With PET-MAD-S 1.6 (machine-learned potential), we obtain for Ge at the Si position (Ge_Si) (site 1 of 2) in LaSi₈Sr₃ (R32, No. 155) (1 of 16 replaced) an energy of substitution of -0.10 eV.

Calculations on a substitutional Sn dopant (Sn_In) (site 1 of 4) in indium (In) (I4̄3m, No. 217) (1 of 29 replaced) with LDA (remark: doubtful: it includes the strain energy of another functional's geometry) yield an energy of substitution of 0.08 eV.

With PBE+D3(BJ), we obtain for Sn at the In position (Sn_In) in indium antimonide (InSb) (1 of 16 replaced) (remark: doubtful: it includes the strain energy of another functional's geometry) an energy of substitution of 0.35 eV.

With MACE-MPA-0+D3(BJ) (machine-learned potential), we obtain for P at the S position (P_S) (site 3 of 3) in ordered SnS₁.₅Se₀.₅ (P3m1, No. 156) (1 of 12 replaced) an energy of substitution of 1.79 eV.

With PBEsol, we obtain for Si substituting for Sb in Ca4In4SbAs3 (R3m) (1 in 4) (remark: doubtful) an energy of substitution of 1.16 eV.

With PET-MAD-S 1.6 (machine-learned potential), we obtain for S at the N position (S_N) in In₂NSb (P4̄m2, No. 115) (1 of 8 replaced) an energy of substitution of -2.12 eV.

With PBEsol, we obtain for Ba at the K position (Ba_K) (next to 6 Cl) in ordered KCl₀.₇₅Br₀.₂₅ (R3̄m, No. 166) (biaxially strained by +1% in the (0001) plane ({111} in cubic notation), substituted fraction 1/16) (remark: doubtful) an energy of substitution of 0.81 eV.

With PBE, we obtain for N at the O position (N_O) (next to 4 La) in pyrochlore-type lanthanum zirconate (1 of 28 replaced) an energy of substitution of 5.98 eV.